Simulation summary

Formula, Symmetry, System, Method, Remark, Result
α-quartz SiO₂, -, "Ga_Si–Ga_Si pair, ground-state configuration in each charge state", r²SCAN, the supercell may bias an open shell's anisotropy; not checked against measurements, "gradient of formation energy against tensile biaxial strain, (001) plane, charge -1, p-type limit (EF at VBM) -87 meV/%; minimum ∂E_form/∂ε over orientations, uniaxial tension along [100] with lateral relaxation, charge state -1, Fermi level at Ev -55 meV/%; maximum strain derivative of the defect formation energy over orientations, uniaxial tension along [100], charge state -1, Fermi level at the VBM -25 meV/%"
hafnium zirconium oxide HfZrO₄, Pc, "Al_Zr–W_Hf pair, ordered phase of the alloy, minimum-energy defect configuration at each q", DD-r2SCAN, the supercell may bias an open shell's anisotropy; not checked against measurements, "strain derivative of the formation energy in charge state 0 under tensile biaxial strain in the (001) plane 195 meV/%; strain derivative of the defect formation energy under uniaxial tension along [100], charge state 0 44 meV/%"